Computed values

| Formula | Space group | Case | Functional | Remark | Result |
|---|---|---|---|---|---|
| AlH2 adsorbed on Al-terminated NiAl(100) | - | - | RPBE//rev-vdW-DF2 | the same calculation in rev-vdW-DF2 missed its lab check | reaction energy for formation from Al(s) and H$_2$(g) -0.83 eV |
| wurtzite GaN | - | B substituting for Ga paired with Fe substituting for Ga, charge -1, spin 2, about C1 symmetry, nucleus: Ga with 4 N at 1.91 to 1.97 Å, 3.23 Å from the atom with the most spin, mean of 2 alike | PBEsol on HSE06 geometries | the isotropic part lacks core polarization | isotropic hf interaction constant a of ⁶⁹Ga 10.8 MHz; ⁶⁹Ga anisotropic hyperfine parameter b (A∥ = a + 2b) 0.82 MHz |
| polar orthorhombic (Pca21) ZrO2 with Si on 3.12% of the cation sites and Ti on 3.12% of the cation sites | - | stress-free, one quasi-random Zr30SiTiO64 cell | LDA | not checked against measurements; the polar phase is strongly distorted | bulk modulus (Voigt–Reuss–Hill average) 207 GPa; arithmetic mean of the Voigt and Reuss shear moduli 82 GPa |
| amorphous multicomponent oxide with In, Ga and Zn cations in a mole ratio of 1:2:1 | - | O atom (bonded to 2 In and 1 Ga; 2.84 Å from the defect) at an O vacancy (charge +2; the missing O was bonded to 1 In and 2 Ga; nearest metals Ga at 2.1 Å, Ga at 2.3 Å, In at 3.2 Å, In at 3.4 Å and Ga at 3.5 Å) | HSE06 on r2SCAN geometries | such values missed their lab check; a learned potential made the glass; the structure isn't a minimum in HSE06; includes a lasting rearrangement of the glass | ¹⁷O quadrupole coupling C_Q (eQV_zz/h) 6.06 MHz |
| interstitial carbon impurity just beneath the (100) face of tungsten | - | 1.2 C atoms/nm², lowest-energy site within 2.15 Å below the surface | rev-vdW-DF2 | - | C z-coordinate relative to the top atoms of the clean slab (positive towards vacuum) -0.99 Å; closest carbon–tungsten contact distance 2.00 Å; q$_{Bader}$(C) -1.43 e |
| α-quartz SiO2 | P3221 | Be on Si's site, charge -1, spin 1/2, about C1 symmetry, nucleus: Si with 4 O at 1.61 Å, 4.25 Å from the atom with the most spin | PBEsol on HSE06 geometries | the isotropic part lacks core polarization | isotropic HFCC of ²⁹Si -3.00 MHz; axial component b of the ²⁹Si hyperfine tensor (A∥ = a + 2b) -0.41 MHz |
| cubic HfN | Fm-3m, No. 225 | Pd substituting for Hf, rich limits from the elemental reference phases or the onset of spontaneous vacancy formation, neglecting secondary compound phases | PBEsol on r2SCAN geometries | not checked against measurements | defect formation energy of dissolved Pd, Hf-rich chemical potentials, bulk Pd reference 3.83 eV; defect formation energy of dissolved Pd, N-rich chemical potentials, bulk Pd reference 1.93 eV |
| GaP (F-43m) with Be on 3.12% of the Ga sites (7.7×10²⁰ cm⁻³) | - | periodic array of neutral dopants, at the undoped r2SCAN lattice, no spin-orbit coupling | HSE06 on r2SCAN geometries | this method missed its lab check | m*$_{opt}$ (holes) 0.453 m₀; unscreened plasma frequency 1.53 eV |
| Ga_As near the HfO$_2$/GaAs(110) interface | - | 5.2 Å into the GaAs from interface 1, the upper (110) face of GaAs against HfO2, at a site bonded to 4 Ga, Fermi level at the VBM of GaAs, against α-Ga and grey As | r2SCAN | one site in one model; its depth differs with its charge; not checked against measurements | defect formation energy in charge state +2 2.94 eV |
| gaseous Sb(NH2)3 | - | name: triamidoantimony | G0W0@ωB97X-D3(BJ)//ωB97X-D3(BJ) | not checked against measurements | binding energy of occupied level 2, counted from the highest, with levels of like energy grouped 9.2 eV; binding energy of occupied level 3, counted from the highest, with levels of like energy grouped 10.5 eV; binding energy of occupied level 4, counted from the highest, with levels of like energy grouped 11.1 eV; binding energy of occupied level 5, counted from the highest, with levels of like energy grouped 12.7 eV; binding energy of occupied level 6, counted from the highest, with levels of like energy grouped 13.6 eV; binding energy of occupied level 7, counted from the highest, with levels of like energy grouped 15.9 eV |
| cyclo[C(CH$_3$)(SiH$_3$)CHCHCHCH]/HfSi(210) (Si termination, b < c < a) | - | - | r2SCAN+rVV10//rev-vdW-DF2 | the same calculation in rev-vdW-DF2 missed its lab check | energy of adsorption (negative = exothermic) -2.12 eV; E$_{form}$ (ref. CH$_4$(g), SiH$_4$(g), H$_2$(g)) 5.36 eV |
| amorphous Ga-Zn-O with Ga:Zn = 2:1 | - | Zn atom (bonded to 5 O; to 4 O without the defect; 2.81 Å from the defect) at interstitial H (charge -1; as H on metal; nearest metals Ga at 1.6 Å, Ga at 2.7 Å, Zn at 2.8 Å, Zn at 3.0 Å and Ga at 3.0 Å) | r2SCAN | not checked against measurements; a learned potential made the glass; usually not the lowest form at this charge; includes a lasting rearrangement of the glass; without the cell's charged background, about 0.2 eV higher per unit of positive charge; with the core hole its sign may differ | initial-state chemical shift of the Zn 1s binding energy from its mean in the defect-free film 0.14 eV; initial-state Zn 1s core-level binding energy shift relative to the same atom in the defect-free structure -0.40 eV |
| one Nb atom on free-standing monolayer 1T-HfSe2 with two Se vacancies, one in each face and as close as they can be | - | where it lands | r2SCAN+rVV10 | the spin state depends on the k-mesh | Hirshfeld magnetic moment of Nb 0.07 Bohr magnetons; M$_{tot}$ 1 Bohr magnetons |
| excess Rh atom in non-crystalline Zr$_2$Al$_2$O$_7$ | - | -1 charge state, Fermi level at the middle of the gap, averaged over supercells using the most stable site in each | PBEsol on r2SCAN geometries | not checked against measurements; a learned potential made the glass | solution energy referenced to bulk Rh 3.50 eV; solution energy with a gas-phase Rh atom as reference -3.17 eV |
| reaction Ti(N(CH3)2)3(Cp)* → Ti(N(CH3)2)3* + (Cp)* on Si-terminated C54-TiSi2(111) precovered with 2.8 (Cp) per nm² | - | slab area 1.82 × 10⁻¹⁴ cm² per cell | harmonic transition-state theory on RPBE//rev-vdW-DF2 | may be too fast, as any rise to the separated fragments isn't counted | log10 of the probability of reaction per impinging gas molecule at 300 °C, provided the layer does not block it -47.5 |
| reaction Ru(dmbd)(CO)3* → Ru(dmbd)(CO)2* + CO* on Al-terminated RuAl(100) precovered with 14.9 Al per nm² | - | 1.61 nm² cell, dmbd: 2,3-dimethylbutadiene | harmonic transition-state theory on rev-vdW-DF2 | this method missed its lab check on clean surfaces' barriers; the saddle has no imaginary mode on a rigid slab; the surface itself rearranges; the layer is metastable; the saddle is mainly another motion than the bond's breaking; may be too fast, as any rise to the separated fragments isn't counted | log10 of the reactive sticking coefficient at 300 °C 0.0 |
| ordered In$_{0.5}$Ga$_{0.5}$As | - | PKA on the As sublattice, zinc blende with CuAu ordering, recoil atom bonded to 2 Ga and 2 In, 144-atom cell, T = 0 K, recoil along [-1 0.89 0.53], 12° away from the closest nearest-neighbour bond direction, passing 0.5 Å from the Ga atom 2.4 Å ahead, one MD trajectory, recoil energy 10.9 eV | r2SCAN molecular dynamics | - | d$_{min}$(Ga–In) reached in the cell 2.56 Å; In–In distance of closest approach in the simulation cell 3.44 Å |
| monoclinic HfO$_2$(001) film with Ti$_3$AlC(001) top and bottom electrodes | - | added B atom (bonded to 2 Al at 2.12 Å, 3 Ti at 2.23 to 2.41 Å and 1 Hf at 2.58 Å; 0.6 Å outside the electrode's outer plane) at interstitial B (0.6 Å outside the electrode's outer plane) in a stack | LAK ΔSCF on r2SCAN geometries | atoms' shifts narrowly missed their lab check; one small model of the interface; the stack's own moments are left out; the oxide's binding energies are probably too high | B 1s core-electron binding energy (CEBE) from the Fermi level, with one-line calibration to experiment 186.81 eV |
| tetragonal TiAl | P4/mmm, No. 123 | Br interstitial defect, bromine in its most stable position, adjacent to 2 Al and 4 Ti, off-site displacement of host Al, uptake from HBr with H$_2$ evolution | RPBE on rescaled r2SCAN geometries | not checked against measurements; run without spin, though r2SCAN would give the crystal moments | dissolution energy neglecting zero-point vibrations 4.43 eV; solution energy including r2SCAN zero-point energy 4.45 eV |
| unsupported 6-cation-layer slab model of the (100) surface of cubic fluorite CeO$_2$ (Fm-3m) | - | 1 O replaced by 2 Cl apiece on each surface per 29 Å² cell | r2SCAN+rVV10 | not checked against measurements | effective co-ordination number of cation layer 1, counting inwards from each face and averaging the two 6.5; effective co-ordination number of cation layer 2, counting inwards from each face and averaging the two 7.9; effective co-ordination number of cation layer 3, counting inwards from each face and averaging the two 8.0 |
| hydroxylated (0001) surface of hexagonal La$_2$O$_3$ with 10.0 OH groups per nm² | - | C atom (in C6H16N2Zr; bonded to 3 H and N; one of 2 alike) of the adsorbed product of the step O-H* + O-Zr(NEtMe)3* → (O)2Zr(NEtMe)2* + HNEtMe (earlier: Zr(NEtMe)4 binds at O-H and loses NEtMe as HNEtMe), 0.83 nm⁻² coverage | r2SCAN on r2SCAN+rVV10 geometries | one of several forms of this termination; the surface is metastable, as it has a lower form; the product may have lower forms; a little less sure, as it converged slowly | final-state Bader charge of C, including the core-hole charge -0.76 e; Bader electrons gained by the adsorbate upon core-hole creation (overestimates the charge transfer) 0.14 |
| otherwise H-covered diamond(001)-2×1 | - | reaction NH3(g) → NH2* + H* (dissociative adsorption) at the two atoms of one dimer (bare C and bare C), 1.01 nm² cell | r2SCAN+rVV10 | - | net charge of the reacting N atom from Bader analysis of the transition state -1.00 e; net charge of the reacting H atom from Bader analysis of the transition state 0.42 e |
| bare, unpassivated (0001) surface of the α polymorph of Al$_2$O$_3$ | - | surface Al atom (bonded to 3 O, and to Cl of the adsorbate; 0.3 Å above the adsorbate-free surface's top heavy atom; one of 3 alike) beside intact adsorbed NbCl5, 0.73 nm⁻² coverage | r2SCAN on r2SCAN+rVV10 geometries | at best metastable, as a reacted form is lower | Bader charge on Al in the ground state 2.46 e; final-state Bader charge of Al, including the core-hole charge 2.89 e; full span of initial-state Al 2p3/2 XPS shifts within the set of like atoms (highest − lowest) 0.29 eV |
| hydroxylated β-Ga$_2$O$_3$(010) with a terminal-OH coverage of 5.8 per nm² and a bridging-OH coverage of 5.8 per nm² | - | reaction O-H* + Ti(OiPr)4 → O-Ti(OiPr)3* + iPrOH (first ligand exchange), slab model with a 1.37 nm² lateral cell | rev-vdW-DF2//r2SCAN+rVV10 | r2SCAN+rVV10 missed its lab check on barriers; the path ends above the lowest product, and the step's own rise may be far lower | overall activation energy, largest rise from any state to a later one, with desorption included 1.19 eV |
| monoclinic ZrO2 | P21/c | Os on Zr's site, charge +2, spin 1, about C1 symmetry, nucleus: O with 1 Os at 1.98 Å and 2 Zr at 2.13 Å, 1.98 Å from the atom with the most spin | r2SCAN on HSE06 geometries | - | electric quadrupole interaction constant eQV_zz/h of O-17 -5.38 MHz; spin density integrated over the atom's Voronoi cell 0.058 electrons |
| amorphous InGaZnO$_4$ with a low mass density of 5.24 g cm⁻³ | - | Ga atom (bonded to 4 O; 3.60 Å from the defect) at an O vacancy with one H 2.5 Å away (charge -1; as H on metal; the missing O was bonded to 1 In and 2 Zn; the metals nearest to the vacant site are Zn at 1.2 Å, In at 1.9 Å, Zn at 2.8 Å, Ga at 3.1 Å and Ga at 3.4 Å) | HSE06 on r2SCAN geometries | such values missed their lab check; a learned potential made the glass; metals trap two of the electrons, and in HSE06 such forms are almost never as stable as charge +1 | C_Q(⁷¹Ga) 16.4 MHz |
| OH adsorbed on Ir(111) precovered with 1.2 (EtCp) per nm² | - | 1.61 nm² cell | RPBE//rev-vdW-DF2 | the same calculation in rev-vdW-DF2 missed its lab check on clean surfaces; the clean surface's cell may differ in width | change in adsorption energy relative to the clean surface (positive = weaker binding) -0.10 eV |
| rutile GeO$_2$ | - | Ag substituting for Ge, charge 0, spin 1/2, about D2h symmetry, nucleus: O with 2 Ge at 1.86 to 1.90 Å and 1 Ag at 1.97 Å, 1.97 Å from the atom with the most spin, mean of 4 alike | r2SCAN on HSE06 geometries | in a test radical the isotropic part was over 25% off the all-electron value | isotropic ¹⁷O HFCC -21.4 MHz; axial component of the ¹⁷O hyperfine tensor, (A∥ − A$_{iso}$)/2 -7.05 MHz |
| the aqueous cleavage of the Sn-N bond of Sn(OH)3-NHSn(OH)3 (a cluster model of the oxidised surface of a nitride of Sn) by acid hydrolysis with H3O⁺ | - | 3 further explicit waters, etchant at 1 mol/L, hydrolysis | ωB97M-V/C-PCM//B3LYP-D4 | this method missed its lab check; includes the metal's uptake of water; the metal may hold too few waters; forms with a further bridge, which can be much lower, were left out | free energy of the pre-reaction complex with respect to the isolated reactants at 25 °C -115.7 kJ mol⁻¹; ΔG(separated reactants → product complex) at 25 °C -143.1 kJ mol⁻¹ |
| the gas-phase dissociation AsMe2(NEt2) → AsMe2 + NEt2 | - | - | PBE0-D3(BJ)//ωB97X-D3(BJ) | not checked against measurements | bond dissociation energy (BDE) at 0 K 2.24 eV |
| CaTiO$_3$ perovskite with 4 Ca→K and 4 Ti→Nb substitutions per 8 formula units | - | SG P1, 1 SQS cell, unstressed, pc axes a ≤ b ≤ c | PBEsol on r2SCAN+rVV10 geometries | not checked against measurements | average a-axis dynamical effective charge of oxygen -3.18 e; average Born dynamical charge of O along b -3.10 e; average c-axis Born charge of oxygen -2.84 e |
| amorphous In-Ga-Zn oxide (In:Ga:Zn = 3:2:1) | - | O atom (of a hydroxyl; neighbours Zn at 2.20 Å (which has 4 O), In at 2.24 Å (6 O), In at 2.26 Å (5 O); H at 0.968 Å; 0.97 Å from the defect) at interstitial H (charge -1; as a hydroxyl; nearest metals In at 2.6 Å, Zn at 2.6 Å, In at 2.7 Å, Ga at 2.8 Å and Ga at 3.0 Å) | r2SCAN | not checked against measurements; a learned potential made the glass; it may ionize in a larger cell; metals trap two of the electrons, and in HSE06 such forms are almost never as stable as charge +1; without the cell's charged background, about 0.2 eV higher per unit of positive charge; with the core hole its sign may differ | initial-state chemical shift of the O 1s binding energy from its mean in the defect-free film 0.82 eV; initial-state O 1s core-level binding energy shift relative to the same atom in the defect-free structure 0.90 eV |